Computed values

Ir7 Ni2 Y3 (space group R-3m, No. 166); r²SCAN; average Bader charge of Y 1.79 e; average Bader charge of Ni 0.02 e; average Bader charge of Ir -0.77 e
Rb2ZnSi2O6 (space group C2221); r²SCAN; bulk modulus B 58 GPa
CmAlH6 (space group R-3m, No. 166); r2SCAN shifted to the HSE06 gap; n_⊥c (λ = 589 nm) 2.64; index of refraction for c-polarized light (589 nm) 2.60
Ac1 Ge1 I1 Mg1 (space group R-3m, No. 166); r2SCAN+rVV10; hole eff. mass (ab plane) 2.1 m_e; hole effective mass along the c axis 21 m_e